Calculated properties

compound, space group, system, method, remark, bulk elastic modulus [GPa], experimental value
Fe2CoPtNi8, Amm2, -, EAM (force field), -, 179, -
SnGe2Si3N8, Pm, -, PET-OMat-S (machine-learned potential), -, 152, -
Zn2In2O5, P63/mmc, -, DFT-PBE, -, 133, -
In4Al2N3As3, P3m1, -, SevenNet-l3i5 (machine-learned potential), -, 76, -
TaNbAs2, Imm2, -, PET-OMat-S (machine-learned potential), -, 168, -
Ti2N2O, Cmc21, -, DFT-PBEsol, -, 103, -
InGaNAs, Pmm2, -, DFT-PBEsol, -, 91, -
SnPtS2Se2, P2/m, -, optB88-vdW, -, 41, -
hexagonal-diamond Ge, P63/mmc, -, DFT-PBEsol, -, 66, Ge (Fd-3m): bulk modulus 77.2 GPa (isothermal)
AlSc2N3, Immm, -, PET-OMat-S (machine-learned potential), -, 209, -
Co4NiSi10, C2/m, -, PET-OMat-S (machine-learned potential), -, 164, -
ReMoO6, P4mm, -, DFT (r2SCAN), -, 194, -
Ag6ZnMg, P4/mmm, -, PET-OMAD-S (machine-learned potential), -, 100, -
Mg2Co3Ni3C2, P4mm, -, MACE-MPA-0 (machine-learned potential), -, 160, -
ordered Sn0.375Si0.625, P-43m, -, DFT-PBE, -, 62, -
LaYNb2O8, C2, -, MACE-MPA-0+D3(BJ) (machine-learned potential), -, 130, -
Nb3TiO8, Cmmm, -, DFT-PBE, -, 229, -
Zr2TiVC4, Pmmm, -, SevenNet-l3i5 (machine-learned potential), -, 231, -
Li2LaAl, Fm-3m, -, RPBE+D3, -, 36, -
HfGeN2, P4/mmm, -, DFT-PBEsol, -, 205, -
Li2CdSiSe4, I-4, -, PET-MAD-S 1.6 (machine-learned potential), -, 35, -
Mn6IrNiN2, P4/mmm, -, DFT (LDA), -, 338, -
SrHg, Pm-3m, at the lattice parameters of CaHg, DFT-PBE, -, 58, -
Sc3Y2N5, C2/m, -, MACE-MPA-0 (machine-learned potential), -, 190, -
MnPtNi2, Cmmm, -, PET-OMat-S (machine-learned potential), not the ground state, 186, -
L10 NiZn, -, -, PET-OMat-S (machine-learned potential), -, 149, -
PbSrTi2O6, Pmm2, -, DFT-PBE, -, 59, -
CoSi2 (cobalt disilicide), I4/mmm, -, DFT (r2SCAN), -, 189, "CoSi2 (Fm-3m): bulk modulus 158 GPa (298 K, 660 Å film on Si(100), from fitted C11 and C12, Brillouin scattering)"
Al2NP, P3m1, -, DFT-PBE, -, 111, -
Sc2InN3, P-3m1, -, SevenNet-0 (machine-learned potential), -, 175, -
BaHfAsBi, R3m, -, PET-MAD-S 1.6 (machine-learned potential), -, 56, -
TaMoS2Se2, P-6m2, -, PBE+D3(BJ), -, 56, -